DFT results

When a (010) slab of Mg2HfSn2Se8 (space group #4) is calculated with r2SCAN+rVV10, the surface energy is 0.39 J/m2.

When a (100) slab of Ba3Pb2O3 (space group #63) is calculated with RPBE (remark: relaxed again to a volume 8% larger than its try's), the adsorption energy of H by RPBE is 0.59 eV.

When the (010) surface of SmTiO2N (space group Pmn21) is calculated with the study of adsorption in HSE06 (starting from r2SCAN's structures), the adsorption energy of CO by HSE06 is -0.81 eV.

When Ag16Cd7RuSi8Te8Se24 (space group #8) is calculated with r2SCAN+rVV10, the energy of formation is -0.30 eV/atom.

When Th2Co2In (space group #127) is calculated with DFT-PBEsol, the net moment is 0.00 μB/atom.

When Ba5BeTa24O66 (space group #1) is calculated with DFT-HSE06, the theoretical band gap is 4.96 eV.

We ran r2SCAN+rVV10 on EuIn16Ga18GeAs36 (space group Pm) and found that its volume is 25.3 Å³/atom.

When a (021) slab of CaIrZn (space group #63) is calculated with DFT-r2SCAN, the surface energy is 1.18 J/m2.